- (101)-oriented alpha-cristobalite SiO₂ with 4.9 Q3 Si-OH surface sites per nm², band of the antisymmetric deformation of CH3 bonded to Ga (4 modes per cell) at the reacting site after the step O-SiMe3* + GaMe3 → O-GaMe2* + SiMe4 (earlier: SiMe3(NMe2) binds at O-H and loses NMe2 as HNMe2), cell area 1.6 nm²: r2SCAN+rVV10 (remark: such values missed their lab check in r2SCAN+rVV10; the product may have lower forms) intensity-weighted ⟨ν̃_harm⟩ 1448 cm^-1, harmonic wavenumber after deuteration (H → D) 1046 cm^-1